{"compound": "intermetallic Ta5Rh4Pd", "space_group": "P4/mmm", "method": "DFT (r2SCAN)", "absorption cross section per unit volume of a small sphere in water from 400 to 700 nm [μm²/μm³]": 12, "absorption cross section per unit volume of a small sphere in water from 700 to 1350 nm [μm²/μm³]": 5.5}